First-principles data

Task: estimate the DFT-PBEsol result for the (010) surface of Cd3S2Te [Imm2] (19.3 Å film).
Answer: electron affinity (EA) 4.51 eV

Task: estimate the DFT-HSE06 result for the (001) face of orthorhombic TaPt2 intermetallic [No. 62] (8.5 Å film).
Answer: density of electronic states g(E) within roughly 0.2 eV on either side of the Fermi level 0.307 states/eV per atom

Task: estimate the SOGGA result for a neutral Ti vacancy defect (Vac_Ti) in monoclinic lutetium titanium oxide Lu2Ti2O7 [No. 12] (33-atom cell, from the pure elements) (remark: doubtful: it includes the strain energy of another functional's geometry).
Answer: ΔEf 16.44 eV

Q: What does TM give for InSiTe3 [C2/m]?
A: The directionally averaged hole effective mass (harmonic mean) is 0.419 m₀.